1. a free-standing (111) film of 6 cation layers cut from polar orthorhombic (Pca21) ZrO2, polar axis c, with 1 × (OH⁻ added on the positive face and H⁺ added on the negative face), doped with 2 Y for Zr and 1 O vacancy per 46 Å² cell, dopants in the outermost cation layer at the polarization's negative face: r2SCAN+rVV10 (remark: not checked against measurements; includes a lasting rearrangement of the host; sensitive to the arrangement of H) E_vac offset change vs. undoped film (P+ face minus P− face) 0.72 eV
2. polar o-phase (Pca21) ZrO2 (001) film with 6 layers of metal ions and vacuum on both sides, polar axis c, 1×2 cell, 2 OH⁻ on the positive face and 2 H⁺ on the negative face, co-doped with 1 Ta for Zr and 1 N for O per 53 Å² cell, dopants in the outermost cation layer at the positive face: r2SCAN on r2SCAN+rVV10 geometries (remark: not checked against measurements; includes a lasting rearrangement of the host; sensitive to the arrangement of H) E_vac offset change vs. undoped film (P+ face minus P− face) -0.12 eV
3. polar o-phase (Pca21) Hf0.5Zr0.5O2 (111) film with 6 layers of metal ions and vacuum on both sides, polar axis c, Hf and Zr in alternate planes, with 1 × (OH⁻ added on the positive face and H⁺ added on the negative face), doped with 2 Gd for Hf and 1 O vacancy per 45 Å² cell, dopants in the outermost cation layer at the polarization's negative face: r2SCAN on r2SCAN+rVV10 geometries (remark: not checked against measurements; includes a lasting rearrangement of the host; sensitive to the arrangement of H) E_vac offset change vs. undoped film (P+ face minus P− face) 0.77 eV
4. a free-standing (-111) film of 6 cation layers cut from monoclinic (P21/c) HfO2, with 2 H2O taken up on each face, doped with 1 La for Hf and 1 interstitial H per 44 Å² cell, dopants in the outermost cation layer: r2SCAN+rVV10 (remark: not checked against measurements; sensitive to the arrangement of H) Δ(E_vac,near − E_vac,far) on doping (faces near to and far from the dopants) -0.20 eV
5. a free-standing (001) film of 6 cation layers cut from polar orthorhombic (Pca21) ZrO2, polar axis c, 1×2 cell, with 2 × (OH⁻ added on the positive face and H⁺ added on the negative face), doped with 2 Gd for Zr and 1 O vacancy per 53 Å² cell, dopants in the outermost cation layer at the polarization's positive face: r2SCAN+rVV10 (remark: not checked against measurements; includes a lasting rearrangement of the host; sensitive to the arrangement of H) E_vac offset change vs. undoped film (P+ face minus P− face) 0.10 eV